Calculated properties

Formula  Functional  Remark  Clamped-ion inverse interface capacitance [m²/F]  Added EOT (electronic response only) [angstrom]
Pmc21 AlGaN2(100) on P-6m2 WC(11-20)  r2SCAN+rVV10  an idealized interface; this method failed its lab check  -0.2  -0.1
P-3m1 Ca(OH)2(0001) on Im-3m W(110)  r2SCAN+rVV10  an idealized interface; this method failed its lab check  -0.3  -0.1
Co (0001) (P6_3/mmc) covered by SrF2 (111) (Fm-3m)  r2SCAN+rVV10  an idealized interface; this method failed its lab check  0.1  0.0
Pnma SrZrO3(010) on Pm-3m RuAl(100)  r2SCAN+rVV10  an idealized interface; this method failed its lab check  -2.0  -0.7
Cm ScAl3N4(010) on monolayer MoS2  r2SCAN+rVV10  an idealized interface; this method failed its lab check  3.8  1.3
MoO2 (001) (P4_2/mnm) covered by ScAlN2 (010) (Pmc2_1)  r2SCAN+rVV10  an idealized interface; this method failed its lab check  0.3  0.1
NiSi2 (110) (Fm-3m) covered by LaAlO3 (10-14) (R-3c) (distorted by relaxation)  r2SCAN+rVV10  an idealized interface; this method failed its lab check  0.2  0.1
NiAl (110) (Pm-3m) covered by ZrO2 (110) (Pca2_1)  r2SCAN+rVV10  an idealized interface; this method failed its lab check  -0.3  -0.1
NiAl (110) (Pm-3m) covered by MgAl2O4 (110) (Fd-3m)  r2SCAN+rVV10  an idealized interface; this method failed its lab check  2.7  0.9
Ag (100) (Fm-3m) covered by ZrO2 (110) (P2_1/c)  r2SCAN+rVV10  an idealized interface; this method failed its lab check  1.2  0.4
TiAl (101) (P4/mmm) covered by HfO2 (100) (P4_2/nmc) (distorted by relaxation)  r2SCAN+rVV10  an idealized interface; this method failed its lab check  0.2  0.1
graphene covered by ZrO2 (101) (P4_2/nmc)  r2SCAN+rVV10  an idealized interface; this method failed its lab check  11.9  4.1
SrRuO3 (100) (Pnma) covered by Si3N4 (10-10) (P31c)  r2SCAN+rVV10  an idealized interface; this method failed its lab check  1.3  0.4
Pt (100) (Fm-3m) covered by La2Si2O7 (001) (P2_1/c)  r2SCAN+rVV10  an idealized interface; this method failed its lab check  3.0  1.0
Ir (100) (Fm-3m) covered by HfSiO4 (101) (I4_1/amd)  r2SCAN+rVV10  an idealized interface; this method failed its lab check  0.0  0.0
RuAl (110) (Pm-3m) covered by BN (110) (F-43m)  r2SCAN+rVV10  an idealized interface; this method failed its lab check  -1.7  -0.6
Fe (110) (Im-3m) covered by GeO2 (10-11) (P3_121)  r2SCAN+rVV10  carriers leaked into the film; an idealized interface; this method failed its lab check  -3.2  -1.1
Rh (110) (Fm-3m) covered by YAlO3 (001) (Pnma)  r2SCAN+rVV10  an idealized interface; this method failed its lab check  -0.2  -0.1
Al (110) (Fm-3m) covered by BN (110) (F-43m)  r2SCAN+rVV10  an idealized interface; this method failed its lab check  -1.0  -0.3
P42/nmc ZrO2(100), distorted by relaxation, on P-6m2 WC(11-20)  r2SCAN+rVV10  an idealized interface; this method failed its lab check  0.3  0.1
Pbam PbZrO3(001), distorted by relaxation, on Pm-3m NiAl(110)  r2SCAN+rVV10  an idealized interface; this method failed its lab check  -0.7  -0.2
NiAl (110) (Pm-3m) covered by LaScO3 (100) (Pnma)  r2SCAN+rVV10  an idealized interface; this method failed its lab check  1.2  0.4
Ta (110) (Im-3m) covered by BiOCl (001) (P4/nmm)  r2SCAN+rVV10  an idealized interface; this method failed its lab check  0.3  0.1
Ag (100) (Fm-3m) covered by LaOF (001) (P4/nmm)  r2SCAN+rVV10  an idealized interface; this method failed its lab check  2.0  0.7